compound	symmetry	case	method	work function [eV]
Mg2Ru4Al3	I4/mmm, tetragonal	(001)-oriented surface	r2SCAN meta-GGA	3.03
Cu6CdAl8ThO24	Pm-3, cubic	(100)-oriented surface	r2SCAN meta-GGA	5.88
Pd16B3	C2/c	(111) surface	r2SCAN meta-GGA	4.64
UCo2B2	I4/mmm, tetragonal	(102)-oriented surface, no spin	DFT (PBEsol)	4.18
YHfPt6	R-3m	(0001) surface	r2SCAN meta-GGA	4.33
monoclinic CoGe	-	(010)-oriented surface, no spin	RPBE	4.67
Ir3Ga	P6_3/mmc, hexagonal	(10-10)-oriented surface	r2SCAN meta-GGA	5.03
MnFe4Ga	P-1, triclinic	(1-11)-oriented surface	r2SCAN meta-GGA	4.06
MgAlTaWN4	Pmn2_1, orthorhombic	(010)-oriented surface	r2SCAN meta-GGA	3.33
Ni2Pt2Zn3Ge	P4/mmm	(104) surface, no spin	r2SCAN meta-GGA	4.92
Bi2Zr6N5	R-3m	(0001) surface	r2SCAN+rVV10	3.99
LuScSb2	I4_1/amd, tetragonal	(001)-oriented surface	r2SCAN+rVV10	4.29